DFT results

At the PBEsol+DMFT level, intermetallic ScTi2Zn6 in No. 191 shows a maximum long-time d-shell magnetic moment in the paramagnetic phase of 0.526 Bohr magnetons, a highest instantaneous on-site magnetic moment of the d electrons of 1.818 Bohr magnetons and a m*/m_band of 1.345.
According to PBEsol+DMFT, intermetallic IrNi(100) surface in No. 141 (3.6 Å film) has a maximum long-time d-shell magnetic moment in the paramagnetic phase of 0.364 Bohr magnetons, a highest instantaneous on-site magnetic moment of the d electrons of 1.054 Bohr magnetons and a m*/m_band of 1.695.
At the PBEsol+DMFT level, intermetallic NbRh3 in No. 221 shows a maximum long-time d-shell magnetic moment in the paramagnetic phase of 0.063 Bohr magnetons and a highest instantaneous on-site magnetic moment of the d electrons of 1.705 Bohr magnetons.
At the PBEsol+DMFT level, ordered Zr1.5Ti0.5Ge in No. 42 shows a maximum long-time d-shell magnetic moment in the paramagnetic phase of 0.143 Bohr magnetons, a highest instantaneous on-site magnetic moment of the d electrons of 1.632 Bohr magnetons and a m*/m_band of 1.071.
According to PBEsol+DMFT, chromium titanium tantalum carbide (CrTi3TaC5) in No. 160 has a maximum long-time d-shell magnetic moment in the paramagnetic phase of 1.061 Bohr magnetons and a highest instantaneous on-site magnetic moment of the d electrons of 2.122 Bohr magnetons.
At the PBEsol+DMFT level, the (100) facet of strontium copper chromium arsenide (SrCuCrAs2) in No. 119 (4.0 Å film) shows a maximum long-time d-shell magnetic moment in the paramagnetic phase of 3.655 Bohr magnetons and a highest instantaneous on-site magnetic moment of the d electrons of 3.847 Bohr magnetons.
At the PBEsol+DMFT level, chromium carbide (Cr2C) in No. 70 shows a maximum long-time d-shell magnetic moment in the paramagnetic phase of 0.197 Bohr magnetons, a highest instantaneous on-site magnetic moment of the d electrons of 1.893 Bohr magnetons and a m*/m_band of 1.248.
According to PBEsol+DMFT, a neutral vacant As site (VAs) (site 2 of 3) in lanthanum manganese platinum arsenide (La2MnPt3As4) in No. 115 (30-atom cell) (remark: not the ground state) has a maximum long-time d-shell magnetic moment in the paramagnetic phase of 3.464 Bohr magnetons and a highest instantaneous on-site magnetic moment of the d electrons of 3.617 Bohr magnetons.
According to PBEsol+DMFT, CoAg3Ti2Al2 in C222 has a maximum long-time d-shell magnetic moment in the paramagnetic phase of 0.410 Bohr magnetons, a highest instantaneous on-site magnetic moment of the d electrons of 1.701 Bohr magnetons and a m*/m_band of 1.395.
According to PBEsol+DMFT, Y substituting for Mn in AlB2-type MnB2 in P6/mmm (1 in 8) has a maximum long-time d-shell magnetic moment in the paramagnetic phase of 2.372 Bohr magnetons and a highest instantaneous on-site magnetic moment of the d electrons of 2.906 Bohr magnetons.
At the PBEsol+DMFT level, Cd substituting for Pd in PdTe2 in P-3m1 (16.7% Cd) shows a maximum long-time d-shell magnetic moment in the paramagnetic phase of 0.029 Bohr magnetons and a highest instantaneous on-site magnetic moment of the d electrons of 0.833 Bohr magnetons.
At the PBEsol+DMFT level, Pt substituting for Fe in ScFeCo2Sb2 in Pmn21 (1 in 4) shows a maximum long-time d-shell magnetic moment in the paramagnetic phase of 2.574 Bohr magnetons and a highest instantaneous on-site magnetic moment of the d electrons of 2.776 Bohr magnetons.
At the PBEsol+DMFT level, the (10-10) facet of scandium manganese arsenide (Sc6MnAs2) in No. 189 (12.5 Å film) shows a maximum long-time d-shell magnetic moment in the paramagnetic phase of 0.285 Bohr magnetons, a highest instantaneous on-site magnetic moment of the d electrons of 2.103 Bohr magnetons and a m*/m_band of 1.049.
According to PBEsol+DMFT, titanium vanadium germanide (Ti2VGe6) in No. 21 has a maximum long-time d-shell magnetic moment in the paramagnetic phase of 0.165 Bohr magnetons, a highest instantaneous on-site magnetic moment of the d electrons of 1.919 Bohr magnetons and a m*/m_band of 1.170.
According to PBEsol+DMFT, a neutral vacant Fe site (VFe) (next to 4 Fe and 4 Ni) in intermetallic Fe9PtNi2 in No. 123 (24-atom cell) has a maximum long-time d-shell magnetic moment in the paramagnetic phase of 2.197 Bohr magnetons and a highest instantaneous on-site magnetic moment of the d electrons of 2.582 Bohr magnetons.
According to PBEsol+DMFT, tantalum niobium molybdenum sulfide (TaNb2MoS8) in No. 187 has a maximum long-time d-shell magnetic moment in the paramagnetic phase of 0.244 Bohr magnetons and a highest instantaneous on-site magnetic moment of the d electrons of 1.748 Bohr magnetons.
According to PBEsol+DMFT, Sb incorporated on the S sublattice (SbS) (site 2 of 3) in Cu2MnSiS4 in No. 31 (1 in 16) has a maximum long-time d-shell magnetic moment in the paramagnetic phase of 4.777 Bohr magnetons and a highest instantaneous on-site magnetic moment of the d electrons of 4.801 Bohr magnetons.
According to PBEsol+DMFT, Cd4FeOTe3Se in No. 1 has a maximum long-time d-shell magnetic moment in the paramagnetic phase of 3.233 Bohr magnetons and a highest instantaneous on-site magnetic moment of the d electrons of 3.300 Bohr magnetons.
According to PBEsol+DMFT, HfNbSeSTe2 in No. 1 has a maximum long-time d-shell magnetic moment in the paramagnetic phase of 0.284 Bohr magnetons, a highest instantaneous on-site magnetic moment of the d electrons of 1.747 Bohr magnetons and a m*/m_band of 1.147.
According to PBEsol+DMFT, InNiO3 in R3c has a maximum long-time d-shell magnetic moment in the paramagnetic phase of 0.711 Bohr magnetons, a highest instantaneous on-site magnetic moment of the d electrons of 1.408 Bohr magnetons and a m*/m_band of 2.835.
According to PBEsol+DMFT, Mn incorporated on the Mo sublattice (MnMo) (site 1 of 2) in molybdenum gallium carbide (Mo2GaC) in No. 160 (25% Mn) has a maximum long-time d-shell magnetic moment in the paramagnetic phase of 1.497 Bohr magnetons and a highest instantaneous on-site magnetic moment of the d electrons of 2.347 Bohr magnetons.
At the PBEsol+DMFT level, B20 CoSi in P213 shows a maximum long-time d-shell magnetic moment in the paramagnetic phase of 0.073 Bohr magnetons and a highest instantaneous on-site magnetic moment of the d electrons of 1.273 Bohr magnetons.
According to PBEsol+DMFT, N incorporated on the C sublattice (NC) in Mn4AlC2As in No. 187 (1 in 8) has a maximum long-time d-shell magnetic moment in the paramagnetic phase of 1.415 Bohr magnetons and a highest instantaneous on-site magnetic moment of the d electrons of 2.333 Bohr magnetons.
At the PBEsol+DMFT level, Ge incorporated on the Ni sublattice (GeNi) in magnesium nickel oxide (MgNi2O4) in No. 63 (1 in 12) shows a maximum long-time d-shell magnetic moment in the paramagnetic phase of 1.653 Bohr magnetons and a highest instantaneous on-site magnetic moment of the d electrons of 1.773 Bohr magnetons.
According to PBEsol+DMFT, H-phase Ti2AlN has a maximum long-time d-shell magnetic moment in the paramagnetic phase of 0.059 Bohr magnetons and a highest instantaneous on-site magnetic moment of the d electrons of 1.554 Bohr magnetons.
At the PBEsol+DMFT level, N incorporated on the O sublattice (NO) (site 1 of 3) in FeSeO3F in No. 14 (1 in 24) (remark: not the ground state) shows a maximum long-time d-shell magnetic moment in the paramagnetic phase of 4.744 Bohr magnetons and a highest instantaneous on-site magnetic moment of the d electrons of 4.768 Bohr magnetons.
According to PBEsol+DMFT, a two-dimensional structure of Hf2VS4Se2 in No. 12 (1 layer) has a maximum long-time d-shell magnetic moment in the paramagnetic phase of 1.185 Bohr magnetons, a highest instantaneous on-site magnetic moment of the d electrons of 1.933 Bohr magnetons and a m*/m_band of 2.448.
According to PBEsol+DMFT, Ru2O5 in C2/c has a maximum long-time d-shell magnetic moment in the paramagnetic phase of 0.313 Bohr magnetons and a highest instantaneous on-site magnetic moment of the d electrons of 1.704 Bohr magnetons.
According to PBEsol+DMFT, Sb incorporated on the Te sublattice (SbTe) in manganese zinc telluride (MnZn3Te4) in No. 111 (1 in 16) has a maximum long-time d-shell magnetic moment in the paramagnetic phase of 4.759 Bohr magnetons and a highest instantaneous on-site magnetic moment of the d electrons of 4.786 Bohr magnetons.
At the PBEsol+DMFT level, Y2Fe3Si in P63/mmc shows a maximum long-time d-shell magnetic moment in the paramagnetic phase of 1.183 Bohr magnetons, a highest instantaneous on-site magnetic moment of the d electrons of 2.077 Bohr magnetons and a m*/m_band of 2.838.
At the PBEsol+DMFT level, intermetallic IrCo4Ag3 in No. 156 shows a maximum long-time d-shell magnetic moment in the paramagnetic phase of 1.020 Bohr magnetons, a highest instantaneous on-site magnetic moment of the d electrons of 1.691 Bohr magnetons and a m*/m_band of 2.580.
At the PBEsol+DMFT level, kagome-staircase Ni3V2O8 shows a maximum long-time d-shell magnetic moment in the paramagnetic phase of 1.829 Bohr magnetons and a highest instantaneous on-site magnetic moment of the d electrons of 1.880 Bohr magnetons.